DFT results

With r2SCAN+rVV10, we obtain for the (100) surface of Ba$_2$P$_7$Cl in #11 (Cl-terminated, with Ba and 2 P beneath) a calculated surface band gap of 1.49 eV.
With r2SCAN+rVV10 with HSE06 band edges, we obtain for an Ag vacancy defect in Ag$_2$In$_2$TeSe$_3$ in #5 a (0/-) charge transition level above the VBM of 0.05 eV and a (0/-) charge transition level below the CBM of 0.88 eV.
With hybrid DFT (HSE06), we obtain for a H–H defect pair (H$_{\mathrm{i}}$–H$_{\mathrm{i}}$) in cubic In$_2$O$_3$ a binding energy for Fermi level at the host's own trapped hole's level (> 0 is attractive) of -0.29 eV, a binding energy for E$_F$ at midgap (> 0 is attractive) of -0.29 eV, a binding energy for E$_F$ at the CBM (> 0 is attractive) of -0.29 eV and a binding energy for neutral pair from neutral constituents (> 0 is attractive) of -0.29 eV.
With DFT (r2SCAN), we obtain for the (01$\bar{1}$2) surface of huntite-type HoAl$_3$(BO$_3$)$_4$ (O-terminated, with AlBO (out of HoAlB$_2$O$_2$), O and O beneath, from the bulk band edges) (remark: 4f levels left out) an ionization potential of 7.75 eV.
Calculations on a self-trapped electron in HfSe$_3$ in #11 with r2SCAN+rVV10 (remark: no self-trapped carrier was found) yield a self-trapping energy of 0.00 eV.
Calculations on C at the O position in tetragonal ZrO$_2$ (optimal growth conditions for forming the defect) with r2SCAN with HSE06 band edges yield a ΔE$_f$(q = +4) with the Fermi energy at the VBM of -9.12 eV, a ΔE$_f$(q = +3) with the Fermi energy at the VBM of -5.78 eV, a ΔE$_f$(q = -1) with the Fermi energy at the VBM of 7.72 eV and a ΔE$_f$(q = -2) with the Fermi energy at the VBM of 10.43 eV.
With DFT (r2SCAN), we obtain for the (10$\bar{1}$0) surface of ScRh$_3$Ga$_2$ in #164 (RhGa-terminated, with ScRh beneath) a surface formation energy of 1.91 J m-2.
Calculations on a H interstitial in Ca$_2$SiSe$_4$ in #62 with DD-RSH-CAM yield a (+/-) charge transition level above the VBM of 2.47 eV and a (+/-) charge transition level below the CBM of 1.74 eV.